DFT results

When the neutral O vacancy (V_O) (next to 2 Al) in InAlO3 (R32) (40 atoms per supercell, pure elements as reference) is calculated with PBEsol, the formation energy is 5.3 eV.
When a neutral P vacancy in Ca3PI3 (I4132) (28-atom cell, from the pure elements) is calculated with r²SCAN, the formation energy is 4.8 eV.
When a neutral O vacancy in TiGeO4 (I41/a) (24-atom cell, from the pure elements) is calculated with PBEsol, the formation energy is 3.5 eV.
We ran revPBE+D3(BJ) on a neutral P-on-In antisite (site 5 of 5) in In5P3Sb2 (Cm) (30-atom cell, from the pure elements) (remark: doubtful: it includes the strain energy of another functional's geometry) and found that its formation energy is 2.3 eV.
We ran PBEsol on the neutral S self-interstitial (S_i) in Pb7S2Te5 (C2/m) (42 atoms per supercell, pure elements as reference) and found that its formation energy is 1.0 eV.
When a neutral Al-on-Sb antisite in Al2PSb (P-4m2) (32-atom cell, from the pure elements) is calculated with PBE (remark: doubtful: it includes the strain energy of another functional's geometry), the formation energy is 2.3 eV.
When neutral Mg on the Pb site (Mg_Pb) in MgPbO2 (P4/nmm) (32 atoms per supercell, pure elements as reference) is calculated with PET-OMat-S (machine-learned potential), the formation energy is -2.0 eV.
We ran PBEsol on the neutral O vacancy (V_O) (site 5 of 5) in Re3MoO12 (P4/mmm) (32 atoms per supercell, pure elements as reference) (remark: doubtful) and found that its formation energy is 3.3 eV.
We ran vdW-DF2 on the neutral Si vacancy (V_Si) in WGeSi (I4mm) (27 atoms per supercell, pure elements as reference) (remark: doubtful: it includes the strain energy of another functional's geometry) and found that its formation energy is 0.1 eV.
We ran MACE-MPA-0 (machine-learned potential) on the neutral O vacancy (V_O) (next to 2 In, 1 Sc and 1 Zn) in ScZnInO4 (Imma) (28 atoms per supercell, pure elements as reference) and found that its formation energy is 4.9 eV.
When neutral Al on the Zr site (Al_Zr) in Al4Zr2C5 (R-3m) (44 atoms per supercell, pure elements as reference) is calculated with PBE (remark: doubtful: it includes the strain energy of another functional's geometry), the formation energy is 3.4 eV.
When the neutral Hf vacancy (V_Hf) in HfTe2 (P-3m1) (27-atom host supercell, Hf-rich regime) is calculated with LDA (remark: doubtful: it includes the strain energy of another functional's geometry), the formation energy is 4.1 eV.
When a neutral In-on-Sc antisite in YSc2In2N5 (C2/m) (30-atom cell, from the pure elements) is calculated with PBE (remark: doubtful: it includes the strain energy of another functional's geometry), the formation energy is 4.7 eV.
When a neutral Al vacancy (site 1 of 2) in Sc2InAl2N5 (R3m) (40-atom cell, from the pure elements) is calculated with SevenNet-l3i5+D3(BJ) (machine-learned potential), the formation energy is 7.0 eV.
We ran MACE-MPA-0 (machine-learned potential) on neutral Li on the Mg site (Li_Mg) in half-Heusler LiMgBi (F-43m) (24 atoms per supercell, pure elements as reference) and found that its formation energy is -0.4 eV.
When the neutral O vacancy (Vac_O) (site 4 of 4) in VNb2TaO8 (Cmm2) (24 atoms per supercell, pure elements as reference) is calculated with r²SCAN, the formation energy is 6.6 eV.